Within r²SCAN with HSE06 band edges, a vacant O site (Vac_O) in Zn₃BeO₄ in #31 (site 4b at 0.22 0.68 0.6) (remark: further charges may be stable) is found to have a zero-phonon line for electron capture in charge state +1 of 1.81 eV, a relaxation energy for electron capture in charge state +1 of 1.11 eV, a mean phonon energy E_ph for capture of an electron by the +1 charge state of 38 meV, a Huang–Rhys factor (lower bound) for electron capture in the +1 charge state of 29.0, a classical ΔE_b for nonradiative electron capture at charge +1 of 0.11 eV and an emission peak energy for radiative electron capture in charge state +1 of 0.71 eV.
A Mg-for-Al substitution (Mg_Al) in Zn₂AlO₂N in #36 (in equilibrium with the phases into which the crystal would decompose) was studied in r²SCAN with HSE06 band edges (remark: further charges may be stable), where its defect formation energy of the 0 charge state for E_F at the valence band edge equals 2.47 eV and its defect formation energy of the -1 charge state for E_F at the valence band edge equals 3.91 eV.
Within r²SCAN, a perovskite LiNiH₃(111) slab (outermost layer LiH₃, subsurface Ni) is found to have a work function Φ of 3.66 eV.
Within HSE, Ga on the As site paired with a Cu-for-Ga substitution (Ga_As–Cu_Ga) in ZB GaAs (remark: Cu_Ga–Ga_As(+2) can rearrange into a lower defect; Cu_Ga–Ga_As can rearrange into a lower defect) is found to have a binding energy of the complex (positive = bound) for Cu_Ga× + Ga_As• + h⁺ → (Cu_Ga-Ga_As)•• of 2.27 eV.
A vacant Se site (Vac_Se) in ordered ZnTe₀.₂Se₀.₈ in #119 (site 4f at 0 0.5 0.65, in the growth that favours it most) was studied in r²SCAN with HSE06 band edges (remark: further charges may be stable), where its formation energy (E_F = E_g/2) equals 2.08 eV.
Within r²SCAN, a C15b HfNi₅(110) slab (outermost layer half a layer of Ni, subsurface HfNi₃) is found to have a surface energy of 2.45 J/m^2.
Within r²SCAN with HSE06 band edges, a Li interstitial defect (Liᵢ) in Th₂O(PO₄)₂ in #64 (remark: further charges may be stable) is found to have a (+1/0) CTL above the VBM of 5.93 eV and a donor ionization energy (+1/0) of 1.02 eV.
Interstitial H in LiGaW2O8 in P2/c was studied in r²SCAN with HSE06 band edges (remark: further charges may be stable), where its unpaired electron count at charge +1 equals 0.00 and its unpaired electron count at charge 0 equals 1.
Within r²SCAN, the (001) surface of SrMn2As2 in I4/mmm (ending in half a plane of Sr over As) (remark: The ionisation energy lies outside the usual range, so it may be wrong) is found to have a surface energy of 0.62 J/m^2.
Within HSE, a Si-for-In substitution paired with a C-for-O substitution (Si_In–C_O) in bixbyite In₂O₃ in #206 (remark: the host may rearrange around C_O–Si_In(+7); C_O–Si_In(+7) may not be converged; C_O–Si_In(+5) has rearranged away from the named sites; C_O–Si_In(+5) may not be converged) is found to have a (+7/+5) CTL above the VBM of 0.88 eV and a (+7/+5) CTL below the CBM of 1.72 eV.
A vacant F site (Vac_F) in beta-BaZrF₆ (site 16o at 0.19 0.13 0.75, in the growth that favours it most) was studied in r²SCAN with HSE06 band edges, where its defect formation energy of the +1 charge state for E_F at the valence band edge equals -6.28 eV, its defect formation energy of the 0 charge state for E_F at the valence band edge equals 1.42 eV and its defect formation energy of the -1 charge state for E_F at the valence band edge equals 9.79 eV.
Within HSE, a random solid solution of Ge(Se₀.₁₀₉₅S₀.₈₉₀₅)₂ in #122 is found to have a calculated energy gap of 3.24 eV.
The (01-1) surface of Te2O3F2 in P-1 (ending in O over TeF) was studied in r²SCAN+rVV10, where its calculated band gap energy at the crystal face equals 3.81 eV.
Within r²SCAN, a single arsenic impurity atom in MgNi₃B₂ in #181 (remark: it replaces B) is found to have an enthalpy of dissolution per solute atom at saturation of 1.82 eV and a relaxation volume ΔV_rel of 14.6 Å³ per solute atom.
a GaBr₂(001) slab in #52 (outermost layer 2 Br, subsurface GaBr₂, from the bulk band edges) was studied in HSE, where its VBM depth below vacuum equals 7.16 eV.
Within r²SCAN, a MnAl(101) slab in #51 (outermost layer Al, subsurface Mn and Al) is found to have a work function Φ of 4.42 eV.
a Sm₃MnGaS₇(112̄0) slab in #173 (outermost layer Sm, subsurface SmS₂, from the bulk band edges) was studied in r²SCAN (remark: 4f levels left out), where its VBM depth below vacuum equals 4.04 eV.
a monoclinic Cu₂GeS₃(111̄) slab (outermost layer 2 S, subsurface 2 Cu, from the bulk band edges) was studied in HSE, where its electron affinity χ equals 4.31 eV.
A Be-for-B substitution (Be_B) in huntite-type HoAl₃(BO₃)₄ (site 9e at 0.44 0 0.5) was studied in HSE (remark: further charges may be stable; 4f levels left out), where its acceptor ionization energy (0/-1) equals 0.98 eV and its (0/-1) CTL below the CBM equals 6.55 eV.
Within r²SCAN with HSE06 band edges, Ni on Cu's site in CuAlCl4 in P-42c (in the growth that favours it most) is found to have a formation energy (E_F = E_g/2) of 1.44 eV.
A neutral O vacancy in LaCuO3 in Pm-3m (O-rich) was studied in r²SCAN (remark: Another defect let the crystal relax to a form that is 16 meV per atom lower, so the crystal is unstable at 0 K, and these numbers are for the undistorted form), where its defect formation energy without geometry optimisation equals 2.35 eV and its change in total magnetic moment equals 0.0 Bohr magnetons.
Interstitial Sr in Ra2SrSe3 in P-3m1 was studied in r²SCAN+rVV10 with HSE06 band edges, where its (+2/+1) CTL above the VBM equals 2.70 eV, its (+2/+1) CTL below the CBM equals 0.26 eV, its (+1/0) CTL above the VBM equals 2.92 eV and its donor ionization energy (+1/0) equals 0.04 eV.
Within r²SCAN with HSE06 band edges, W on Si's site in 4H-SiC in P63mc (site 2a at 0 0 0) is found to have a zero-phonon line (ZPL) for hole capture at q = 0 of 1.80 eV, a reorganization energy for hole capture by the q = 0 defect of 0.34 eV, an average vibrational quantum for hole capture by a center of charge 0 of 91 meV, a Huang–Rhys factor S (lower bound, hole capture, q = 0) of 3.8, a classical energy barrier for hole capture by multiphonon emission at charge 0 of 1.54 eV and a vertical emission energy for radiative hole capture by the 0 state of 1.46 eV.
The (001) surface of YbIrIn5 in P4/mmm (ending in half a plane of Ir over 2 In) was studied in r²SCAN, where its work function Φ equals 4.53 eV.
Within HSE, a La₁₅GdO₂₄(110) slab in #5 (outermost layer La₃O₄, subsurface LaO₂, from the bulk band edges) is found to have an electron affinity χ of 0.11 eV.
an ordered Cd₀.₂Zn₀.₈O(100) slab in #119 (outermost layer CdZn₄O₅, subsurface CdZn₄O₅) was studied in r²SCAN, where its height of occupied surface states above the valence-band maximum (VBM) equals 0.12 eV and its direction-averaged surface stress (tensile positive) equals -0.6 N/m.
Within HSE, a Li₃AlH₆(213̄4) slab in #148 (outermost layer Li₂H₃, subsurface Li₂Al₂H₆, from the bulk band edges) is found to have an electron affinity χ of 1.02 eV.
Within r²SCAN, a neutral vacant B site (Va_B) in VCoB₃ in #63 (site 4c at 0 0.47 0.25, B-rich) is found to have a defect formation energy without geometry optimisation of 1.45 eV and a change in total magnetic moment of 0.0 Bohr magnetons.
Within HSE, Sc on Mg's site next to Ti on Mg's site in MgO in Fm-3m (remark: shallow levels aren't counted) is found to have a highest stable charge state of 3 e and a lowest stable charge state of 0 e.
Within r²SCAN, a neutral vacant Ru site (Vac_Ru) in Sc₄Ru₇Ge₆ in #229 (site 12d at 0.25 0 0.5, Ru-rich) is found to have a formation enthalpy of 1.51 eV.
Gd on Sr's site in SrMg2N2 in P-3m1 was studied in HSE (remark: further charges may be stable; 4f levels left out), where its (+1/0) CTL above the VBM equals 2.90 eV and its donor ionization energy (+1/0) equals 0.01 eV.
Within r²SCAN, a SrPd₂Si₂(101) slab in #139 (outermost layer half a layer of Sr, subsurface Pd) is found to have a surface energy of 1.09 J/m^2.